Formula, Symmetry, System, Functional, Result
monoclinic KAu₃S₂, C2/m, +2.25% uniaxial strain parallel to [001], r²SCAN, cell parameter a 17.85 Å; b-axis lattice constant 4.414 Å; c-axis lattice parameter 8.915 Å; ρ_calc 7.293 g/cm^3; mean NN distance 2.473 Å; shortest S–X distance (X in the first shell) 2.307 Å
rhombohedral Fe₃PbSn, R-3m, strained +1.8% in shear between [0001] and [1-100], GGA-PBE, theoretical energy gap 0.0 eV
tetragonal tungsten trisulphide (WS₃), P4/ncc, -, LDA, atomic volume 23 Å³ per atom
VPtTe4, P2/m, -1.5% biaxial strain in the (100) plane, PBE+D3(BJ), net magnetic moment μ 0.3 μB per atom